Relaxed structures from a DFT study of amorphous W72B18N10; melt-quenched

They can include metastable forms, forms that only their symmetry keeps from distorting, and reference structures, such as a clean host or a free molecule. Many lattices were held, and may come from another functional. Learned potentials proposed many of the starting structures, and made any amorphous part.

A cell of the glass (25 B, 14 N and 101 W atoms), relaxed in PBEsol with its volume free:
140
Lattice="12.2592 0 0 0 12.2592 0 0 0 12.2592" pbc="T T T"
W 0.941 2.125 0.086
B 11.64 0.319 0.275
W 3.662 1.1 0.369
B 4.867 11.282 0.385
W 6.708 0.169 0.504
W 10.191 5.696 0.669
W 2.491 7.477 0.691
W 5.386 4.052 0.923
W 8.568 9.984 0.927
N 5.677 1.91 0.997
W 10.646 2.772 1.013
B 2.741 3.208 0.99
B 8.769 3.876 0.961
W 1.428 11.884 1.037
W 9.518 0.22 1.094
W 5.208 7.205 1.237
W 12.165 7.646 1.522
W 11.405 10.353 1.524
B 3.579 11.238 1.506
W 7.58 5.69 1.748
B 7.246 8.24 1.653
B 1.305 5.999 1.94
N 11.172 4.542 2.047
W 7.544 2.356 2.053
W 3.323 5.162 2.069
W 1.757 9.605 2.117
W 5.701 10.118 2.113
B 3.857 2.816 2.25
W 0.814 3.866 2.245
W 9.686 8.024 2.341
B 3.795 8.579 2.314
W 11.701 0.943 2.511
W 4.916 0.651 2.69
W 2.023 1.722 2.741
N 6.516 4.075 2.661
W 7.62 11.76 2.947
B 6.674 7.29 3.05
W 9.474 4.302 3.163
W 2.105 7.452 3.547
W 11.753 5.93 3.575
W 10.121 10.891 3.647
W 5.495 5.457 3.715
W 3.686 10.531 3.664
W 7.738 9.187 3.76
W 0.75 11.475 3.78
B 2.97 0.293 3.947
W 9.327 1.606 3.88
N 3.719 6.302 4.016
W 4.989 8.15 4.123
W 11.986 8.764 4.197
W 11.733 2.902 4.41
W 4.075 2.69 4.474
B 1.9 3.265 4.478
N 9.911 5.81 4.515
B 1.819 9.673 4.466
W 6.695 1.142 4.63
B 0.981 4.672 4.629
B 9.784 8.781 4.602
W 7.307 3.697 4.728
W 8.03 6.495 4.697
N 5.169 4.1 5.418
W 6.094 10.56 5.358
W 1.603 1.137 5.477
W 4.332 0.306 5.578
B 1.6 8.423 5.622
W 11.06 0.339 5.661
W 8.556 11.563 5.686
W 3.443 7.047 5.929
W 9.856 4.283 5.971
W 10.545 7.056 6.027
W 0.804 6.333 6.127
N 12.114 1.961 6.196
W 3.453 9.916 6.213
W 8.327 8.794 6.446
W 0.884 10.617 6.379
W 3.287 4.492 6.515
N 7.204 7.044 6.521
B 0.031 8.452 6.526
W 10.597 9.913 6.579
B 6.686 0.232 6.731
W 8.519 1.865 6.704
W 0.823 3.648 6.744
W 5.768 2.498 6.81
W 5.951 5.426 6.765
W 5.758 8.381 6.911
B 7.821 4.046 6.972
B 2.625 11.98 7.029
W 3.115 2.031 7.492
N 3.87 8.406 7.56
W 8.606 6.115 7.709
W 1.853 8.39 7.872
W 4.79 11.976 7.949
W 11.041 2.227 7.955
W 7.054 10.562 8.126
W 0.726 0.449 8.192
W 11.403 5.054 8.218
W 9.892 12.013 8.354
W 4.047 6.59 8.491
W 11.618 7.599 8.633
W 7.289 1.008 8.872
W 9.22 3.616 8.947
W 1.653 5.585 8.918
B 5.088 1.772 8.955
W 6.745 3.625 8.982
W 12.056 10.14 8.977
W 2.56 10.804 9.014
W 4.14 3.931 9.128
W 9.287 8.983 9.054
N 8.081 7.358 9.401
W 4.711 9.201 9.358
W 1.135 2.855 9.599
W 6.408 6.202 9.607
N 9.007 0.686 9.982
N 6.467 10.06 10.032
W 3.167 1.166 10.052
W 9.663 6.21 10.156
W 2.211 7.961 10.337
N 2.596 4.324 10.354
W 5.292 11.85 10.458
W 10.933 1.394 10.57
W 8.021 11.309 10.717
W 11.227 3.965 10.82
W 0.935 12.167 10.759
B 5.679 4.441 10.911
W 5.714 2.242 11.126
W 0.015 6.606 11.08
N 8.96 9.547 11.095
W 10.627 10.981 11.108
W 3.939 5.852 11.212
B 5.675 7.4 11.246
W 7.94 4.539 11.349
W 8.487 2.012 11.49
B 4.179 8.217 11.52
W 0.642 9.436 11.696
W 3.166 10.285 11.701
W 10.46 8.341 11.771
W 1.512 4.784 11.95
W 7.868 7.369 11.908
W 6.054 9.457 11.925
B 6.177 5.811 11.961

A cell of the glass (25 B, 14 N and 101 W atoms), relaxed in PBEsol with its volume free:
140
Lattice="12.2332 0 0 0 12.2332 0 0 0 12.2332" pbc="T T T"
B 5.84 5.909 0.055
W 10.315 7.739 0.096
W 3.654 6.538 0.228
W 9.889 10.599 0.215
B 2.556 0.927 0.423
B 8.169 0.492 0.498
B 12.109 10.758 0.502
B 2.056 8.029 0.616
W 0.97 5.79 0.693
B 8.292 8.946 0.755
W 8.053 6.574 0.853
W 4.629 1.671 0.977
W 0.426 0.552 1.129
W 6.317 3.862 1.217
N 5.66 9.724 1.195
B 11.422 9.229 1.313
W 10.05 1.167 1.449
W 11.877 3.387 1.385
W 3.893 8.817 1.68
W 3.594 4.432 1.797
W 1.339 9.738 1.926
W 2.97 11.652 2.014
W 9.08 4.141 2.094
W 8.319 11.12 2.156
W 5.52 6.35 2.325
W 7.451 1.678 2.38
N 7.332 5.25 2.379
W 10.83 6.126 2.394
N 5.642 0.739 2.51
W 2.214 2.145 2.507
W 6.872 8.68 2.494
N 0.664 6.426 2.614
W 9.563 8.607 2.612
W 11.041 10.949 2.733
W 5.422 10.973 2.809
N 11.451 0.723 3.018
W 2.573 6.935 3.135
B 10.97 4.11 3.339
W 1.043 4.486 3.331
W 4.883 2.478 3.506
W 12.222 8.13 3.51
W 8.301 6.482 3.774
W 1.05 0.011 3.853
B 3.208 3.974 3.918
W 9.488 0.71 4.04
W 6.815 4.106 4.023
N 10.7 9.47 4.146
B 4.243 5.674 4.197
W 2.685 9.705 4.245
N 6.2 9.754 4.243
W 3.818 0.131 4.402
W 11.82 2.319 4.4
W 4.897 8.092 4.355
W 9.262 3.324 4.577
B 7.507 1.826 4.737
W 7.175 11.66 4.715
W 2.261 2.321 5.156
W 11.4 5.344 5.21
W 0.131 10.192 5.2
W 10.197 7.831 5.324
W 7.518 8.62 5.305
W 2.235 5.39 5.477
N 4.205 1.81 5.565
W 6.04 6.078 5.648
W 9.515 10.515 5.553
B 0.633 3.769 5.902
W 4.491 3.817 5.854
W 4.872 10.403 5.919
W 0.744 7.594 6.03
W 11.305 0.177 6.174
W 8.826 5.592 6.165
W 5.913 1.075 6.271
W 3.334 7.748 6.405
B 1.925 9.514 6.356
W 2.14 11.797 6.417
W 8.737 1.048 6.595
W 7.312 3.402 6.646
W 10.637 3.449 6.859
B 2.296 3.726 6.985
B 10.651 9.16 7.204
W 0.694 1.954 7.294
N 5.641 4.736 7.27
W 7.213 10.746 7.331
W 5.741 8.09 7.504
W 0.719 5.113 7.773
W 10.964 6.829 7.812
W 8.591 8.44 7.789
W 3.507 2.015 7.876
W 0.351 10.094 7.888
W 3.695 5.518 7.971
N 8.985 6.373 8.039
W 3.207 9.797 8.138
W 9.857 11.169 8.211
W 7.058 5.84 8.274
W 4.755 11.886 8.271
B 12.036 12.204 8.262
B 3.797 7.699 8.734
W 7.27 0.899 8.758
W 10.618 1.565 8.782
W 1.471 7.736 8.928
W 8.536 3.153 9.014
W 5.575 3.527 9.015
W 1.909 12.181 9.077
N 5.256 1.486 9.202
N 6.505 11.286 9.234
W 11.187 4.097 9.437
W 1.325 2.693 9.648
B 3.402 3.457 9.59
B 6.957 7.633 9.61
W 10.8 8.96 9.61
W 5.631 9.517 9.691
B 1.519 9.929 9.81
W 5.052 6.467 10.122
W 9.154 6.475 10.064
B 3.646 10.967 10.068
W 2.215 5.201 10.287
B 9.502 10.756 10.32
W 12.005 6.451 10.41
N 9.277 4.346 10.525
W 11.809 11.501 10.473
W 3.766 1.163 10.623
W 9.306 0.677 10.785
W 8.348 8.89 10.773
W 7.222 4.824 10.915
W 3.285 8.72 10.85
B 1.345 0.99 11.19
W 6.564 2.013 11.221
W 7.282 11.341 11.173
B 0.287 4.239 11.349
B 1.764 7.169 11.288
W 11.56 2.091 11.403
W 4.54 4.046 11.471
W 0.386 8.882 11.637
N 5.504 0.391 11.713
W 2.044 11.133 11.733
W 8.803 2.882 12.103
W 10.458 5.049 12.059
W 6.069 8.244 12.067
W 4.679 10.889 12.111
W 2.069 3.048 12.222

A cell of the glass (25 B, 14 N and 101 W atoms), relaxed in PBEsol with its volume free:
140
Lattice="12.2755 0 0 0 12.2755 0 0 0 12.2755" pbc="T T T"
W 2.229 4.045 0.039
N 6.452 1.78 0.235
W 8.198 6.875 0.248
W 11.994 5.404 0.291
W 3.045 11.121 0.35
W 0.35 12.201 0.403
W 5.504 10.36 0.699
W 10.78 8.127 0.771
W 10.364 1.277 0.913
W 4.501 5.299 0.875
W 1.083 9.159 0.978
W 3.067 1.422 1.154
B 11.065 3.616 1.174
W 5.88 7.691 1.167
W 0.712 2.554 1.518
W 2.29 6.651 1.493
W 5.202 2.748 1.631
W 8.525 9.195 1.641
W 7.85 2.239 1.714
W 7.888 11.744 1.743
W 6.987 5.032 1.783
W 9.874 5.535 1.995
W 10.846 11.014 2.18
W 3.497 8.852 2.335
N 6.029 11.352 2.329
N 3.266 12.097 2.305
W 1.52 11.067 2.651
W 12.214 7.15 2.804
B 12.075 9.338 2.865
B 9.466 0.704 2.973
N 6.354 1.771 2.993
N 3.685 2.233 2.957
W 10.192 2.877 2.98
W 2.898 4.092 2.964
W 0.024 4.532 3.031
B 5.179 4.499 3.12
B 8.34 4.068 3.244
W 12.106 0.915 3.288
W 4.829 6.635 3.335
W 7.9 7.144 3.275
W 6.335 9.309 3.387
W 4.429 11.051 3.52
B 1.154 2.734 3.916
W 2.603 0.887 4.013
B 10.114 6.48 3.96
W 10.169 8.744 4.016
W 8.895 11.183 4.171
N 0.649 5.954 4.332
W 7.803 2.12 4.422
W 5.083 2.591 4.384
W 2.262 7.172 4.411
B 0.332 8.661 4.449
B 4.34 8.652 4.497
W 11.923 10.956 4.635
B 11.8 3.005 4.702
W 6.824 4.806 4.75
B 6.819 10.926 4.766
W 2.363 9.852 4.876
W 9.754 4.433 5.066
W 10.225 1.26 5.193
W 4.123 4.922 5.342
W 1.457 4.491 5.449
N 6.24 1.436 5.611
W 6.082 7.33 5.584
W 11.622 6.676 5.699
W 8.888 6.847 5.809
N 2.584 0.527 6.002
W 0.721 1.392 5.969
W 7.909 9.272 5.987
W 5.217 10.15 5.999
W 4.598 0.392 6.132
W 7.479 12.195 6.397
B 2.66 6.178 6.617
W 0.384 9.096 6.632
W 10.066 10.911 6.563
W 3.275 2.481 6.661
W 3.427 8.205 6.705
B 0.168 11.509 6.681
W 8.942 2.729 7.011
N 1.329 3.159 7.046
W 11.578 3.679 6.95
W 5.967 2.943 7.062
W 7.69 5.057 7.294
W 2.556 10.986 7.362
B 5.607 8.386 7.459
W 11.015 0.93 7.691
W 10.278 8.314 7.661
N 7.378 1.589 7.815
W 4.967 5.87 7.772
N 8.415 9.204 7.932
B 0.867 0.132 8.025
W 0.632 6.698 8.026
B 4.725 11.39 7.997
W 2.501 4.549 8.091
W 10.2 5.598 8.09
B 4.341 9.714 8.102
B 2.927 6.811 8.366
W 7.456 7.431 8.424
W 6.662 10.187 8.506
W 11.773 10.699 8.61
W 8.786 0.303 8.714
W 3.551 0.902 8.861
W 0.877 2.236 8.869
W 6.058 0.575 9.061
B 6.368 4.73 9.121
B 12.153 8.538 9.103
W 2.109 8.898 9.107
W 7.619 2.896 9.426
W 10.289 3.042 9.391
W 4.56 3.276 9.43
W 4.693 7.997 9.398
W 9.186 9.866 9.689
W 0.368 4.899 9.849
W 1.607 11.628 10.021
B 2.314 3.556 10.086
W 8.353 5.407 10.122
W 4.265 10.662 10.203
W 10.538 7.369 10.285
W 11.175 0.457 10.436
W 3.153 5.819 10.397
N 9.157 11.86 10.521
B 10.582 4.984 10.601
W 5.922 6.309 10.848
W 6.828 8.766 11.047
W 0.909 7.623 11.105
W 11.88 9.915 11.055
W 7.066 11.268 11.062
W 2.008 1.6 11.174
N 4.669 4.673 11.159
B 2.007 9.733 11.19
W 11.822 2.836 11.437
W 8.219 1.301 11.454
N 1.442 5.75 11.523
W 4.887 0.919 11.557
W 6.408 3.649 11.601
B 9.135 8.782 11.628
B 10.002 5.987 11.945
W 3.686 8.347 11.864
W 9.257 3.84 12.138
W 9.754 10.934 12.203
